amorphous Si66Al34 oxynitride with 35% N / r²SCAN+rVV10 (remark: a learned potential made the glass; this method failed its lab check; its conductivities tend to be low) / Allen–Feldman (AF) thermal conductivity at T = 300 K 1.15 W/m-K / thermal diffusivity at 300 K 0.561 mm²/s
Ti₀.₆₇Ta₀.₂₈Pb₀.₀₅O₂.₀₉ glass / r²SCAN+rVV10 (remark: a learned potential made the glass; this method failed its lab check; its conductivities tend to be low) / Allen–Feldman (AF) thermal conductivity at T = 300 K 0.898 W/m-K / thermal diffusivity at 300 K 0.364 mm²/s
SiAlOxNy glass (Si:Al = 76:24, O:N = 43:57) / r²SCAN+rVV10 (remark: a learned potential made the glass; this method failed its lab check; its conductivities tend to be low) / Allen–Feldman (AF) thermal conductivity at T = 300 K 1.24 W/m-K / thermal diffusivity at 300 K 0.599 mm²/s
amorphous Ge18Sb6Se76 / r²SCAN+rVV10 (remark: a learned potential made the glass; this method failed its lab check; its conductivities tend to be low) / Allen–Feldman (AF) thermal conductivity at T = 300 K 0.139 W/m-K / thermal diffusivity at 300 K 0.108 mm²/s
Ge₃₄Sb₃₁Te₃₅ glass / r²SCAN+rVV10 (remark: a learned potential made the glass; this method failed its lab check; its conductivities tend to be low) / Allen–Feldman (AF) thermal conductivity at T = 300 K 0.159 W/m-K / thermal diffusivity at 300 K 0.124 mm²/s
Zn₀.₄₈In₀.₃₉Sn₀.₁₃O₁.₃₂₅ glass / r²SCAN+rVV10 (remark: a learned potential made the glass; this method failed its lab check; its conductivities tend to be low) / Allen–Feldman (AF) thermal conductivity at T = 300 K 0.806 W/m-K / thermal diffusivity at 300 K 0.306 mm²/s
Si₀.₅₈La₀.₁₆Ti₀.₁₅B₀.₁₁O₁.₈₆₅ glass / r²SCAN+rVV10 (remark: a learned potential made the glass; this method failed its lab check; its conductivities tend to be low) / Allen–Feldman (AF) thermal conductivity at T = 300 K 0.683 W/m-K / thermal diffusivity at 300 K 0.361 mm²/s
amorphous Ge22Se39Te39 / r²SCAN+rVV10 (remark: a learned potential made the glass; this method failed its lab check; its conductivities tend to be low) / Allen–Feldman (AF) thermal conductivity at T = 300 K 0.124 W/m-K / thermal diffusivity at 300 K 0.104 mm²/s
In₀.₅Hf₀.₂₆Zr₀.₂₄O₁.₇₅ glass / r²SCAN+rVV10 (remark: a learned potential made the glass; this method failed its lab check; its conductivities tend to be low) / Allen–Feldman (AF) thermal conductivity at T = 300 K 0.860 W/m-K / thermal diffusivity at 300 K 0.343 mm²/s
Si-C glass (40 at.% C, balance Si, ρ = 2.266 g/cm³) / r²SCAN+rVV10 (remark: a learned potential made the glass; this method failed its lab check; its conductivities tend to be low) / Allen–Feldman (AF) thermal conductivity at T = 300 K 0.816 W/m-K / thermal diffusivity at 300 K 0.470 mm²/s
Ge₄₄Se₅₆ glass / r²SCAN+rVV10 (remark: a learned potential made the glass; this method failed its lab check; its conductivities tend to be low) / Allen–Feldman (AF) thermal conductivity at T = 300 K 0.184 W/m-K / thermal diffusivity at 300 K 0.128 mm²/s
Si₀.₆₁B₀.₂₈Al₀.₁₁O₁.₈₀₅ glass / r²SCAN+rVV10 (remark: a learned potential made the glass; the cells have voids; this method failed its lab check; its conductivities tend to be low) / Allen–Feldman (AF) thermal conductivity at T = 300 K 0.821 W/m-K / thermal diffusivity at 300 K 0.474 mm²/s
AlScOxNy glass (Al:Sc = 85:15, O:N = 50:50) / r²SCAN+rVV10 (remark: a learned potential made the glass; this method failed its lab check; its conductivities tend to be low) / Allen–Feldman (AF) thermal conductivity at T = 300 K 1.40 W/m-K / thermal diffusivity at 300 K 0.601 mm²/s
amorphous C50H50 at 1.738 g/cm³ / r²SCAN+rVV10 (remark: a learned potential made the glass; this method failed its lab check; its conductivities tend to be low) / Allen–Feldman (AF) thermal conductivity at T = 300 K 0.878 W/m-K / thermal diffusivity at 300 K 0.463 mm²/s
O₀.₆₆₆₇Al₀.₁₆₆₇P₀.₁₆₆₇ glass / r²SCAN+rVV10 (remark: a learned potential made the glass; this method failed its lab check; its conductivities tend to be low) / Allen–Feldman (AF) thermal conductivity at T = 300 K 0.817 W/m-K / thermal diffusivity at 300 K 0.442 mm²/s
amorphous Ta74Hf26 oxide / r²SCAN+rVV10 (remark: a learned potential made the glass; this method failed its lab check; its conductivities tend to be low) / Allen–Feldman (AF) thermal conductivity at T = 300 K 0.718 W/m-K / thermal diffusivity at 300 K 0.313 mm²/s
HfAlOxNy glass (Hf:Al = 58:42, O:N = 65:35) / r²SCAN+rVV10 (remark: a learned potential made the glass; this method failed its lab check; its conductivities tend to be low) / Allen–Feldman (AF) thermal conductivity at T = 300 K 0.807 W/m-K / thermal diffusivity at 300 K 0.330 mm²/s
AlMgOxNy glass (Al:Mg = 80:20, O:N = 91:9) / r²SCAN+rVV10 (remark: a learned potential made the glass; this method failed its lab check; its conductivities tend to be low) / Allen–Feldman (AF) thermal conductivity at T = 300 K 1.49 W/m-K / thermal diffusivity at 300 K 0.615 mm²/s
Ti₀.₅₇Hf₀.₂₆Ta₀.₁₇O₂.₀₈₅ glass / r²SCAN+rVV10 (remark: a learned potential made the glass; this method failed its lab check; its conductivities tend to be low) / Allen–Feldman (AF) thermal conductivity at T = 300 K 0.919 W/m-K / thermal diffusivity at 300 K 0.356 mm²/s
Al₀.₄Hf₀.₃₁Nb₀.₂₉O₁.₉₄₅ glass / r²SCAN+rVV10 (remark: a learned potential made the glass; this method failed its lab check; its conductivities tend to be low) / Allen–Feldman (AF) thermal conductivity at T = 300 K 0.869 W/m-K / thermal diffusivity at 300 K 0.360 mm²/s
In₀.₇₆Ga₀.₁₈Zn₀.₀₆O₁.₄₇ glass / r²SCAN+rVV10 (remark: a learned potential made the glass; this method failed its lab check; its conductivities tend to be low) / Allen–Feldman (AF) thermal conductivity at T = 300 K 0.772 W/m-K / thermal diffusivity at 300 K 0.309 mm²/s
Ge₁₅P₁₅Se₃₅Te₃₅ glass / r²SCAN+rVV10 (remark: a learned potential made the glass; this method failed its lab check; its conductivities tend to be low) / Allen–Feldman (AF) thermal conductivity at T = 300 K 0.123 W/m-K / thermal diffusivity at 300 K 0.100 mm²/s
As₂₇Ge₂₈S₁₉Te₂₆ glass / r²SCAN+rVV10 (remark: a learned potential made the glass; this method failed its lab check; its conductivities tend to be low) / Allen–Feldman (AF) thermal conductivity at T = 300 K 0.151 W/m-K / thermal diffusivity at 300 K 0.111 mm²/s
amorphous B53C26H16Si5 at 2.004 g/cm³ / r²SCAN+rVV10 (remark: a learned potential made the glass; this method failed its lab check; its conductivities tend to be low) / Allen–Feldman (AF) thermal conductivity at T = 300 K 1.11 W/m-K / thermal diffusivity at 300 K 0.509 mm²/s
In₀.₇₁Ga₀.₂₉O₁.₅ glass / r²SCAN+rVV10 (remark: a learned potential made the glass; this method failed its lab check; its conductivities tend to be low) / Allen–Feldman (AF) thermal conductivity at T = 300 K 0.778 W/m-K / thermal diffusivity at 300 K 0.314 mm²/s
N₁₇O₉Si₇₄ glass (ρ = 2.383 g/cm³) / r²SCAN+rVV10 (remark: a learned potential made the glass; this method failed its lab check; its conductivities tend to be low) / Allen–Feldman (AF) thermal conductivity at T = 300 K 0.751 W/m-K / thermal diffusivity at 300 K 0.432 mm²/s
amorphous Si66Al14Ti12B8 oxide / r²SCAN+rVV10 (remark: a learned potential made the glass; this method failed its lab check; its conductivities tend to be low) / Allen–Feldman (AF) thermal conductivity at T = 300 K 0.885 W/m-K / thermal diffusivity at 300 K 0.484 mm²/s
Bi₀.₅Pb₀.₅O₁.₂₅ glass / r²SCAN+rVV10 (remark: a learned potential made the glass; the cells have voids; this method failed its lab check; its conductivities tend to be low) / Allen–Feldman (AF) thermal conductivity at T = 300 K 0.345 W/m-K / thermal diffusivity at 300 K 0.198 mm²/s
SiAlOxNy glass (Si:Al = 63:37, O:N = 76:24) / r²SCAN+rVV10 (remark: a learned potential made the glass; this method failed its lab check; its conductivities tend to be low) / Allen–Feldman (AF) thermal conductivity at T = 300 K 1.08 W/m-K / thermal diffusivity at 300 K 0.542 mm²/s
amorphous Si52Al30B10Ba8 oxide / r²SCAN+rVV10 (remark: a learned potential made the glass; this method failed its lab check; its conductivities tend to be low) / Allen–Feldman (AF) thermal conductivity at T = 300 K 0.838 W/m-K / thermal diffusivity at 300 K 0.459 mm²/s
Ti₀.₈Pb₀.₂O₁.₈ glass / r²SCAN+rVV10 (remark: a learned potential made the glass; this method failed its lab check; its conductivities tend to be low) / Allen–Feldman (AF) thermal conductivity at T = 300 K 0.911 W/m-K / thermal diffusivity at 300 K 0.371 mm²/s
amorphous La50Nb24Zr21Hf5 oxide / r²SCAN+rVV10 (remark: a learned potential made the glass; this method failed its lab check; its conductivities tend to be low) / Allen–Feldman (AF) thermal conductivity at T = 300 K 0.767 W/m-K / thermal diffusivity at 300 K 0.342 mm²/s